Simulation summary

1. alpha-aluminum(III) oxide in R-3c, No. 167, Mg–C complex (Mg_Al–C_Al), charge -1, spin 1/2, about C1 symmetry, nucleus: Al with 6 O at 1.76 to 2.08 Å, 2.9 Å from the atom with the most spin: HSE06 hybrid DFT (remark: the isotropic part lacks core polarization) principal ²⁷Al hyperfine value (smallest in size) 12.7 MHz, principal ²⁷Al hyperfine value (middle in size) 13.1 MHz, principal ²⁷Al hyperfine value (largest in size) 17.6 MHz
2. AlN (aluminium nitride), Os replacing Al, charge 0, spin 1/2, about Cs symmetry, nucleus: Al with 4 N at 1.88 to 1.90 Å, 3.15 Å from the atom with the most spin, mean of 2 alike: HSE06 hybrid DFT (remark: the isotropic part lacks core polarization) principal ²⁷Al hyperfine value (smallest in size) 17.1 MHz, principal ²⁷Al hyperfine value (middle in size) 17.5 MHz, principal ²⁷Al hyperfine value (largest in size) 20.5 MHz